Relaxed structures from a DFT study of Hf on Al's site next to a vacancy of Al in Al2O3 (C2/m); on the Al site with 4 O at a mean 1.77 Å and the Al site with 4 O at a mean 1.77 Å

They can include metastable forms, forms that only their symmetry keeps from distorting, and reference structures, such as a clean host or a free molecule. Many lattices were held, and may come from another functional. Learned potentials proposed many of the starting structures, and made any amorphous part.

A supercell with the defect (74 Al, 1 Hf and 114 O atoms, charge +1, net moment 3 μB), relaxed in HSE06:
189
Lattice="1.3533 11.64 -5.4554 -10.4556 5.82 -5.4297 3.1978 7.275 10.8979" pbc="T T T"
Al -8.405 14.551 -9.266
Al -8.432 17.473 -9.249
O -8.018 14.554 -7.557
O -8.069 11.632 -7.546
O -8.023 17.474 -7.55
Al -5.221 15.989 -7.067
Al -5.259 13.056 -7.047
O -4.304 14.518 -6.78
O -4.214 11.644 -6.675
Al -2.456 14.544 -6.454
Al -8.409 10.229 -6.362
Al -8.354 13.103 -6.429
Al -8.334 16.013 -6.422
O -6.614 10.09 -5.795
O -0.555 11.655 -5.807
O -6.531 13.066 -5.809
O -6.509 16.004 -5.809
O -6.507 18.924 -5.804
O -8.592 8.735 -5.052
O -2.565 13.098 -5.074
O -8.499 14.55 -5.061
O -2.603 16.004 -5.104
O -2.486 10.206 -5.044
O -8.525 11.645 -5.046
Al -6.664 5.842 -4.488
Al -6.672 11.607 -4.486
Al -6.75 8.728 -4.424
Al -0.703 10.197 -4.405
Al -0.75 13.105 -4.446
Al -6.669 14.541 -4.442
Al -6.663 17.462 -4.442
Al -6.658 20.371 -4.438
O -4.781 8.727 -4.281
O -4.788 11.639 -4.286
O 1.117 10.187 -4.11
O 1.074 13.095 -4.117
O -4.825 14.548 -4.144
O -4.821 17.467 -4.135
Al -3.855 7.262 -3.911
Al -3.856 10.191 -3.904
Al -3.883 13.103 -3.861
Al -3.895 16.007 -3.86
O -6.939 4.373 -3.329
O -6.934 7.27 -3.304
O -1.022 8.729 -3.301
O -6.936 10.182 -3.3
O -1.037 11.655 -3.297
O -6.946 13.066 -3.326
O -1.057 14.563 -3.328
O -6.976 16.001 -3.316
O -6.962 18.917 -3.305
O -6.956 21.824 -3.299
O -3.51 4.363 -2.151
O -3.524 7.273 -2.185
O -3.522 10.185 -2.178
O -3.506 13.079 -2.152
O -3.48 15.994 -2.161
O -3.475 18.91 -2.139
Al -0.662 5.823 -1.606
Al -6.566 7.266 -1.59
Al -0.649 8.739 -1.595
Al -6.566 10.185 -1.587
Al -0.654 11.65 -1.589
Al -6.581 13.086 -1.611
Al -0.644 14.556 -1.631
Al -6.581 15.999 -1.611
Al -0.651 17.481 -1.645
Al -6.537 18.91 -1.606
Al -6.516 21.817 -1.603
O 0.255 4.354 -1.325
O -5.636 5.806 -1.33
O 0.269 7.277 -1.308
O -5.633 8.727 -1.327
O 0.283 10.194 -1.307
O -5.633 11.642 -1.321
O 0.277 13.106 -1.295
O -5.648 14.542 -1.332
O 0.266 16.021 -1.319
O -5.629 17.444 -1.33
O -5.599 20.359 -1.312
Al -3.8 5.823 -1.017
Al -3.795 8.731 -1.024
Al -3.793 11.636 -1.002
Al 2.118 13.107 -0.984
Al -3.813 14.542 -1.029
Al -3.797 17.45 -1.028
Al -3.766 20.36 -0.991
O -1.97 2.92 -0.373
O -1.974 5.83 -0.388
O -1.97 8.74 -0.386
O -1.965 11.648 -0.367
O -7.869 13.094 -0.356
O -1.952 14.548 -0.406
O -1.947 17.453 -0.405
O -7.865 10.19 -0.348
O -3.951 7.283 0.343
O -3.963 15.997 0.3
O -3.944 10.199 0.356
O 1.956 11.653 0.375
O -3.946 13.114 0.369
O 1.957 14.554 0.381
O -3.932 18.89 0.376
O -3.926 21.82 0.378
Al -2.071 16.003 0.823
Al -2.133 4.38 0.982
Al -2.126 7.297 0.983
Al -2.119 10.212 0.993
Al -8.015 11.638 1.012
Al -2.136 13.145 1.024
Al -2.127 18.866 1.026
O -0.302 4.395 1.328
O -0.288 7.298 1.324
O -6.166 8.733 1.327
O -0.279 10.205 1.326
O -6.17 11.636 1.329
O -6.181 14.541 1.325
O -0.263 16.002 1.348
O -6.163 17.454 1.333
O -6.133 20.366 1.348
O -0.297 13.117 1.385
O -0.294 18.887 1.383
Al -5.252 15.993 1.542
Al 0.605 2.931 1.634
Al 0.639 5.843 1.627
Al -5.231 7.278 1.607
Al 0.657 8.748 1.611
Al -5.229 10.185 1.615
Al 0.66 11.656 1.617
Al -5.24 13.09 1.623
Al 0.675 14.554 1.644
Al 0.675 17.45 1.644
Al -5.218 18.903 1.636
O -2.434 5.84 2.114
O -2.432 8.754 2.125
O -2.428 11.689 2.14
O -2.453 14.668 2.094
O -2.452 17.342 2.093
O -2.421 20.326 2.145
O 1.053 2.925 3.328
O 1.054 5.831 3.328
O 1.059 8.745 3.319
O -4.822 10.183 3.325
O 1.074 11.662 3.323
O -4.869 13.101 3.337
O 1.117 14.559 3.342
O -4.804 16.002 3.293
O 1.115 17.451 3.344
O 1.068 20.349 3.321
Hf -2.674 16.006 3.596
Al -2.023 8.755 3.836
Al -2.054 11.682 3.842
O -1.09 7.297 4.138
O -1.101 10.222 4.123
O -6.967 11.641 4.148
O -6.994 14.562 4.133
O -1.011 13.095 4.218
O -0.874 16.008 4.427
Al 0.754 4.377 4.472
Al 0.752 7.286 4.46
Al 0.749 10.199 4.452
Al -5.139 11.632 4.459
Al 0.859 13.109 4.49
Al -5.204 14.505 4.527
Al 0.931 16.004 4.512
Al 0.853 18.902 4.492
O -3.305 8.726 5.097
O 2.594 10.178 5.076
O -3.323 11.668 5.082
O 2.648 13.079 5.088
O -3.412 14.647 5.1
O 2.681 16.001 5.105
O 0.599 5.823 5.833
O 0.592 8.725 5.819
O 0.635 11.634 5.823
O -5.313 13.094 5.845
O 0.713 14.527 5.85
Al 2.43 8.723 6.433
Al 2.456 11.628 6.448
Al -3.459 10.168 6.456
Al 2.501 14.54 6.485
O -1.586 13.084 6.612
O -1.623 10.166 6.768
Al -0.683 11.618 7.037
Al -0.696 8.71 7.069
O 2.136 7.272 7.577
O 2.13 10.176 7.572
O 2.167 13.081 7.586
Al 2.554 7.27 9.277
Al 2.507 10.183 9.281

A supercell with the defect (74 Al, 1 Hf and 114 O atoms, charge +1, net moment 1 μB), relaxed in HSE06:
189
Lattice="1.3533 11.64 -5.4554 -10.4556 5.82 -5.4297 3.1978 7.275 10.8979" pbc="T T T"
Al -8.405 14.551 -9.266
Al -8.432 17.472 -9.249
O -8.017 14.554 -7.557
O -8.069 11.631 -7.546
O -8.023 17.474 -7.55
Al -5.221 15.989 -7.067
Al -5.26 13.057 -7.047
O -4.304 14.518 -6.78
O -4.214 11.644 -6.674
Al -2.456 14.544 -6.454
Al -8.409 10.229 -6.362
Al -8.354 13.103 -6.429
Al -8.334 16.013 -6.422
O -6.613 10.09 -5.795
O -0.555 11.654 -5.807
O -6.531 13.066 -5.809
O -6.509 16.004 -5.809
O -6.507 18.924 -5.804
O -8.592 8.735 -5.052
O -2.565 13.098 -5.074
O -8.499 14.549 -5.061
O -2.603 16.004 -5.104
O -2.486 10.205 -5.044
O -8.525 11.645 -5.046
Al -6.664 5.842 -4.488
Al -6.672 11.607 -4.486
Al -6.749 8.728 -4.424
Al -0.703 10.197 -4.405
Al -0.75 13.105 -4.446
Al -6.669 14.541 -4.442
Al -6.663 17.462 -4.442
Al -6.658 20.371 -4.438
O -4.781 8.727 -4.282
O -4.788 11.639 -4.286
O 1.117 10.187 -4.11
O 1.074 13.095 -4.117
O -4.825 14.548 -4.144
O -4.821 17.467 -4.135
Al -3.855 7.262 -3.911
Al -3.856 10.191 -3.904
Al -3.883 13.102 -3.861
Al -3.895 16.007 -3.86
O -6.939 4.373 -3.329
O -6.934 7.27 -3.304
O -1.022 8.729 -3.301
O -6.936 10.182 -3.3
O -1.037 11.655 -3.297
O -6.946 13.066 -3.326
O -1.057 14.563 -3.328
O -6.976 16.001 -3.316
O -6.961 18.917 -3.305
O -6.956 21.824 -3.3
O -3.51 4.362 -2.151
O -3.524 7.273 -2.185
O -3.522 10.185 -2.178
O -3.506 13.078 -2.152
O -3.48 15.994 -2.161
O -3.475 18.91 -2.139
Al -0.662 5.823 -1.606
Al -6.566 7.266 -1.59
Al -0.649 8.739 -1.595
Al -6.566 10.185 -1.587
Al -0.654 11.65 -1.589
Al -6.581 13.086 -1.611
Al -0.644 14.556 -1.631
Al -6.582 15.999 -1.611
Al -0.651 17.481 -1.645
Al -6.537 18.91 -1.606
Al -6.517 21.816 -1.603
O 0.255 4.354 -1.325
O -5.636 5.806 -1.33
O 0.269 7.277 -1.308
O -5.633 8.727 -1.327
O 0.283 10.194 -1.307
O -5.633 11.642 -1.321
O 0.277 13.106 -1.295
O -5.648 14.542 -1.332
O 0.266 16.021 -1.319
O -5.629 17.444 -1.33
O -5.599 20.359 -1.312
Al -3.799 5.823 -1.017
Al -3.795 8.731 -1.024
Al -3.793 11.636 -1.003
Al 2.117 13.107 -0.984
Al -3.813 14.542 -1.029
Al -3.797 17.45 -1.028
Al -3.766 20.36 -0.991
O -1.97 2.92 -0.373
O -1.974 5.83 -0.388
O -1.97 8.74 -0.386
O -1.964 11.647 -0.367
O -7.869 13.094 -0.357
O -1.952 14.548 -0.406
O -1.947 17.453 -0.405
O -7.865 10.189 -0.348
O -3.951 7.283 0.343
O -3.963 15.997 0.3
O -3.944 10.199 0.356
O 1.956 11.653 0.375
O -3.946 13.114 0.369
O 1.956 14.554 0.38
O -3.933 18.89 0.376
O -3.926 21.82 0.378
Al -2.07 16.003 0.823
Al -2.133 4.38 0.981
Al -2.126 7.297 0.983
Al -2.119 10.212 0.992
Al -8.015 11.638 1.012
Al -2.136 13.145 1.024
Al -2.128 18.866 1.026
O -0.302 4.395 1.328
O -0.288 7.298 1.324
O -6.166 8.733 1.326
O -0.279 10.205 1.326
O -6.17 11.636 1.329
O -6.181 14.541 1.325
O -0.262 16.002 1.348
O -6.163 17.454 1.333
O -6.133 20.366 1.348
O -0.297 13.117 1.385
O -0.294 18.887 1.383
Al -5.252 15.993 1.542
Al 0.605 2.931 1.634
Al 0.639 5.843 1.627
Al -5.231 7.278 1.607
Al 0.657 8.748 1.611
Al -5.229 10.185 1.615
Al 0.66 11.656 1.617
Al -5.24 13.09 1.623
Al 0.675 14.554 1.644
Al 0.675 17.45 1.645
Al -5.218 18.902 1.636
O -2.434 5.84 2.114
O -2.431 8.754 2.125
O -2.428 11.689 2.14
O -2.453 14.668 2.094
O -2.452 17.341 2.093
O -2.421 20.326 2.145
O 1.053 2.925 3.328
O 1.054 5.831 3.328
O 1.059 8.744 3.319
O -4.822 10.183 3.324
O 1.074 11.662 3.323
O -4.869 13.101 3.337
O 1.117 14.559 3.342
O -4.804 16.002 3.292
O 1.115 17.451 3.344
O 1.068 20.349 3.321
Hf -2.674 16.006 3.596
Al -2.023 8.755 3.836
Al -2.055 11.682 3.842
O -1.09 7.297 4.138
O -1.101 10.222 4.123
O -6.967 11.641 4.148
O -6.994 14.562 4.133
O -1.011 13.095 4.219
O -0.874 16.006 4.426
Al 0.754 4.377 4.472
Al 0.752 7.286 4.46
Al 0.749 10.198 4.452
Al -5.139 11.632 4.459
Al 0.859 13.109 4.49
Al -5.204 14.504 4.528
Al 0.931 16.004 4.512
Al 0.853 18.902 4.492
O -3.305 8.726 5.097
O 2.594 10.178 5.076
O -3.323 11.667 5.082
O 2.648 13.079 5.088
O -3.412 14.647 5.1
O 2.681 16.001 5.105
O 0.599 5.823 5.833
O 0.592 8.725 5.819
O 0.635 11.633 5.823
O -5.313 13.094 5.845
O 0.713 14.527 5.85
Al 2.43 8.723 6.433
Al 2.456 11.627 6.448
Al -3.459 10.168 6.456
Al 2.501 14.54 6.485
O -1.586 13.084 6.613
O -1.623 10.165 6.768
Al -0.683 11.618 7.037
Al -0.696 8.71 7.069
O 2.136 7.272 7.576
O 2.13 10.176 7.572
O 2.167 13.081 7.586
Al 2.554 7.27 9.277
Al 2.507 10.183 9.281
